Computed values

| Crystal | Symmetry | Case | lab value | Method | Remark | Result |
|---|---|---|---|---|---|---|
| Co6NiPd | Pmm2 | 1 + 1 superlattice | - | SevenNet-l3i5 (machine-learned potential) | - | E_form 0.04 eV/atom |
| trigonal CrFeCN | P3m1, #156 | 2 + 2 superlattice | - | PBE | doubtful | maximum local spin moment 2.081 Bohr magnetons |
| Bi2SeTe2 | - | sheet, two layers, parallel, Te over Se | - | LDA | doubtful | EA 5.26 eV |
| WSSe | - | isolated sheet, two layers, turned 180°, Se over a hollow | - | PBE | doubtful | ionization potential (IP) 5.67 eV |
| RuNiGeSi | Pm | - | - | LDA | doubtful: it includes the strain energy of another functional's geometry | E_form -0.45 eV/atom |
| CaMgCd2Cl8 | P21/m | 2 + 2 superlattice | - | PBE+D3(BJ) | doubtful | hole conductivity effective mass (directional harmonic mean) 1.748 m_e |
| trigonal In₃GaTe₂Se₂ | P3m1, #156 | - | - | rev-vdW-DF2 | - | E_form -0.35 eV/atom |
| Cu3Se2 | P4mm | - | Cu3Se2 (P-421m): formation enthalpy -96.8 kJ/mol (298 K) | PET-OMat-S (machine-learned potential) | - | E_form -0.09 eV/atom |
| Bi2Te3 | - | sheet, two layers, turned 180°, Te over Te | - | HSE06 | - | ionization potential (IP) 5.43 eV |
| cubic BeFeNiSi | F-43m, #216 | - | - | PBEsol | - | volume per atom 9.6 Å³/atom |
| triclinic Hf₂NbWO₈ | P1, #1 | 1 + 1 superlattice | - | MACE-MPA-0 (machine-learned potential) | - | G_Hill 65.13 GPa; VRH-averaged elastic modulus E 173.0 GPa; largest normal-mode wavenumber at the simulation cell's Brillouin-zone center 644.7 cm^-1; Voigt-Reuss-Hill Poisson ratio ν_VRH 0.328; vL (polycrystal) 5.317 km/s; S-wave velocity of the polycrystalline material 2.690 km/s |
| monoclinic PdRuNi₂Ge₂Si₂ | Pm, #6 | 1 + 1 superlattice | - | PBE | - | mean density of states in a window of roughly ±0.4 eV centred on EF 0.300 states/eV per atom; G_Hill 77.90 GPa; VRH-averaged elastic modulus E 200.3 GPa; largest normal-mode wavenumber at the simulation cell's Brillouin-zone center 400.3 cm^-1 |
| orthorhombic TiTaW | Imma, #74 | - | - | PBEsol | - | cell parameter a 5.148 Å; cell length b 5.268 Å; lattice constant c 7.363 Å; density 13.73 g/cm3; average nearest-neighbour interatomic distance 2.737 Å; average nearest-neighbor distance around Ti (CN = 6) 2.614 Å |
| WSeTe | - | sheet | - | optB86b-vdW | doubtful | EA 3.31 eV |
| MoSeTe | - | isolated sheet, two layers, parallel, Te over Se | - | PBE+SOC | - | calculated bandgap 0.66 eV |
| ZrSSe | - | sheet | - | LDA | doubtful | EA 5.45 eV |
| rhombohedral ordered GaP₀.₅Sb₀.₅ | R3m, #160 | - | - | PBE | - | volume per atom 25.3 Å³/atom |
| orthorhombic Ag₂YInTe₄ | P222₁, #17 | 2 + 2 superlattice | - | LDA | - | volume per atom 32.8 Å³/atom |
| Cd3HgSe2Te2 | P3m1 | - | - | Stillinger-Weber (force field) | - | elastic modulus C44 20.34 GPa; Voigt-Reuss-Hill Poisson ratio ν_VRH 0.296; vL (polycrystal) 3.458 km/s; S-wave velocity of the polycrystalline material 1.860 km/s; θD^el 197.5 K |
| monoclinic Cu₄O₂SeS | P2, #3 | 1 + 1 superlattice | - | PBEsol | - | average nearest-neighbor distance around Se (CN = 4) 2.322 Å; average nearest-neighbor distance around S (CN = 4) 2.276 Å |
| tetragonal CaLaBi | I4/mmm, #139 | 1 + 1 superlattice | - | PBE | doubtful: it includes the strain energy of another functional's geometry | E_form -0.75 eV/atom |
| orthorhombic GeS₂ | Ibam, #72 | - | - | r²SCAN+rVV10 | - | average electron effective mass 0.63 m_e |
| Al3Ga3Sb2As4 | Pm | 1 + 1 superlattice | - | PBE | - | E_form -0.30 eV/atom |
| WS₂ | - | isolated sheet, two layers, parallel, S over a hollow | - | LDA | doubtful | ionization potential (IP) 5.43 eV |